First-principles data

r2SCAN molecular dynamics gives the In PKA in InP [F-43m, cubic] (4 P nearest neighbours, 144-atom supercell at 0 K, initial velocity ~3° from [-1-1-1] and 68° from the vector to one of those neighbours, aimed to miss the P atom 4.4 Å ahead by 2.2 Å) (remark: not checked against measurements) an excess energy of the relaxed damaged cell over the undamaged cell following a recoil of 10.9 eV of 5.48 eV and an excess energy of the relaxed damaged cell over the undamaged cell following a recoil of 11.9 eV of 5.48 eV.